Calculated properties

the gas-phase reaction HF + SiH(NH2)3 → H2 + SiF(NH2)3, second reactant: a molecular model of a hydride on nitride; surface modeled: silicon nitride by transition-state theory with Eckart tunneling on ωB97M-V//ωB97X-D3(BJ) (remark: not checked against measurements) -> log10 k at 100 °C (high-pressure limit, k in cm³ molecule⁻¹ s⁻¹) -24.9, log10 k at 200 °C (high-pressure limit, k in cm³ molecule⁻¹ s⁻¹) -22.6, log10 k at 300 °C (high-pressure limit, k in cm³ molecule⁻¹ s⁻¹) -21.1, log10 k at 400 °C (high-pressure limit, k in cm³ molecule⁻¹ s⁻¹) -19.9